Simulation summary

low-cristobalite SiO₂ (101) facet terminated by single silanols at 4.9/nm², surface O atom (bonded to Si, and to Hf of the adsorbate; 0.4 Å below the adsorbate-free surface's top heavy atom) beside the adsorbed product of the step O-HfCl3* + MeNH2 → O-HfCl2(NHMe)* + HCl (earlier: HfCl4 binds at O-H and loses Cl as HCl), adsorbate coverage of 0.61 per nm²
functional: r2SCAN+rVV10
remark: the product may have lower forms
bond distance R(O–Si): 1.61 Å
O–Hf(ads) bond length: 1.94 Å